Computed values

Compound  Method  Remark  Formation energy when neutral (from fcc Ag and fcc Pd) [eV]
substitutional Ag on the Pd site in a freestanding pentagonal PdS2 monolayer  HSE  a hybrid suits the metal reservoir poorly; not checked against measurements  1.78